DFT results

compound, space group, system, method, result
(100) cubic ordered Mg0.75Hg0.25Te surface, P-43m, -, the study of adsorption in HSE06 (starting from r²SCAN's structures), adsorption energy of O by HSE06 0.76 eV; adsorption energy of S by HSE06 0.62 eV; adsorption energy of O less that of S by HSE06 0.15 eV
NbFeAl, Cmcm, -, r2SCAN meta-GGA, theoretical band gap 0.00 eV
β-sodium trioxovanadate(V), -, -, "a search for hops corrected in HSE06 (with a learned potential, which alone relaxed some or all structures)", "migration barrier for interstitial Cu along the easiest path, by HSE06 0.09 eV"
triclinic Sr6Nb2O11, P1, Lu-on-Sr substitution (LuSr), the study of a defect in HSE06 (with r²SCAN's lattice and size correction), "defect's donor level by HSE06, below the conduction-band bottom 0.73 eV; defect's deepest level by HSE06, from the nearer band edge 0.73 eV"
monoclinic Li2RuO3 (lithium ruthenate), C2/m, (021) face, r2SCAN meta-GGA, surface energy 1.23 J/m2
monoclinic Ca2Fe7O11, C2/m, -, r2SCAN meta-GGA, energy of formation -1.92 eV/atom
tetragonal ordered Sr0.75Ca0.25ClF, P4mm, -, HSE06 hybrid DFT, theoretical least direct gap 7.17 eV; theoretical band gap with spin-orbit coupling 7.12 eV; density 3.72 g/cm³; energy above competing phases 12 meV/atom
orthorhombic Bi2SeS2, Pnma, -, HSE06 hybrid DFT, theoretical least direct gap 1.91 eV; theoretical band gap with spin-orbit coupling 1.23 eV
YZr3N4, Pm-3m, (100) surface, the study of adsorption in HSE06 (starting from r²SCAN's structures), adsorption energy of H by HSE06 -0.554 eV
hexagonal Y2GaTe, P6_3/mmc, -, r²SCAN+rVV10, bulk modulus 61 GPa
tetragonal TcGaSi, I4mm, -, r2SCAN meta-GGA, net moment 0.00 μB/atom
monoclinic In2Ti2O7, C2/m, -, r2SCAN meta-GGA, shear modulus 46 GPa; Young's modulus 124 GPa
monoclinic Cu2HgSiTeS3, Cm, interstitial Mg atom (Mg_i), "r²SCAN, against HSE06's band edges", "defect's donor level, below the conduction-band bottom 0.32 eV; defect's deepest level, from the nearer band edge 0.32 eV"
tetragonal Ta3MnRu4, P4/mmm, -, r2SCAN meta-GGA, density 13.61 g/cm³; energy above competing phases -16 meV/atom; cohesive energy 6.98 eV/atom
monoclinic Ba3In4Bi4, C2/m, -, r²SCAN+rVV10, net moment 0.00 μB/atom
Mn2CoAl, F-43m, -, r2SCAN meta-GGA, energy of formation -0.29 eV/atom
rhombohedral ordered Hf0.8Ti0.2N, R-3m, interstitial P atom (P_i), r2SCAN meta-GGA, change of the cell's net moment with one P atom added 0.00 μB
monoclinic SnGeTe3, P2_1/c, -, HSE06 hybrid DFT, theoretical least direct gap 0.89 eV; theoretical band gap with spin-orbit coupling 0.85 eV
(010) orthorhombic CuGeAsSe surface, Pmn2_1, -, r2SCAN meta-GGA, surface energy 0.46 J/m2
LaNb(PO4)2(SO4), Cc, -, r²SCAN+rVV10, energy of formation -2.54 eV/atom
trigonal SrInSnH, P3m1, -, r²SCAN+rVV10, net moment 0.00 μB/atom
Lu7Pd2Te2, Imm2, -, r2SCAN meta-GGA, bulk modulus 70 GPa
tetragonal La11Au12GaBi16, P-4, -, DFT (PBEsol), volume 26.8 Å³/atom
(102) tetragonal LiCuGa2S4 surface, I-4, -, r²SCAN+rVV10, surface energy 0.76 J/m2